crystal & symmetry & method & magnetic moment [μB/atom] \\
\hline
AlNi$_2$LiO$_6$ & C2/m & r2SCAN+U+rVV10 & 0.00 \\
AlCu$_2$Ca$_2$ & Immm & r2SCAN & 0.00 \\
Cd9In14GeS32 & R3m & r2SCAN & 0.00 \\
Zr$_5$ThC$_4$N$_2$ & P2$_1$/m & r2SCAN & 0.00 \\